Calculated properties

Rb2KVF6 (Fm-3m), -3.6% uniaxial strain along [111], other dimensions held by GGA-PBE => D(E) averaged from about 0.2 eV below to about 0.2 eV above EF 0.748 states/eV per atom, DOS spin polarization near EF 100 %, largest single-site spin moment (m_max) 1.828 μB, total energy per atom referenced to zero strain 4.206 meV/atom, σ_uniaxial (tensile > 0) -2.251 GPa
CoGeNiSi (No. 6), under uniaxial strain of +1% in the [001] direction by GGA-PBEsol => D(E) averaged from about 0.2 eV below to about 0.2 eV above EF 0.371 states/eV per atom, total energy per atom referenced to zero strain 0.496 meV/atom, σ_uniaxial (tensile > 0) 1.523 GPa
AgCo (R-3m) by vdW-DF2 => D(E) averaged from about 0.2 eV below to about 0.2 eV above EF 0.962 states/eV per atom, Fermi-surface average of vF 3.585 10⁵ m/s, DOS spin polarization near EF -70.68 %, largest single-site spin moment (m_max) 1.729 μB
NbSi₄Ta₂Ti (No. 25) by LAK => D(E) averaged from about 0.2 eV below to about 0.2 eV above EF 0.394 states/eV per atom